Calculated properties

cubic cesium lithium aluminum chloride (Cs2LiAlCl6) in Fm-3m, at p = 0.5 GPa / r2SCAN+D4 / average volume per atom 24.9 A^3/atom
monoclinic barium strontium copper antimonide (Ba3SrCu4Sb4) in C2/m / rev-vdW-DF2 (remark: doubtful: it includes the strain energy of another functional's geometry) / formation enthalpy -0.69 eV per atom
trigonal lanthanum silver cadmium phosphide (LaAgCdP2) in P3m1 / HSEsol / calculated band gap 1.11 eV
tetragonal CoFePt2 intermetallic in I-4m2 / r²SCAN (remark: not the ground state) / calculated density 15.26 g/cc / mean NN distance 2.623 angstrom / unit-cell edge length a 3.710 angstrom / length of lattice vector c 7.983 angstrom / average Co-site bond length (12 nearest neighbors) 2.691 angstrom
cubic YPt4In intermetallic in F-43m / r²SCAN / calculated density 14.96 g/cc / mean NN distance 2.831 angstrom / unit-cell edge length a 7.588 angstrom / average Pt-site bond length (6 nearest neighbors) 2.683 angstrom
C54 TiGe2 in Fddd / r²SCAN / density of states within about 0.2 eV of the Fermi energy 0.334 states/eV per atom
hexagonal ScTeH in P-6m2 / r²SCAN / calculated band gap 0.83 eV
monoclinic Sn2CdBeSbAs3 in Cm / PBEsol / softest optical mode frequency at q = 0 (negative if unstable) 49.99 cm-1
tetragonal calcium nickel gold nitride (Ca2NiAuN) in P4/mmm / HSE06 (remark: without LO-TO splitting) / top zone-centre optical mode 655 cm-1
orthorhombic Pb4SrSe4S in Immm / r²SCAN / calculated band gap 1.23 eV
TiMo2 in Fd-3m / WC / density of states within about 0.2 eV of the Fermi energy 0.586 states/eV per atom
monoclinic CaC2N2Se2 in C2/c / PBEsol / calculated band gap 2.81 eV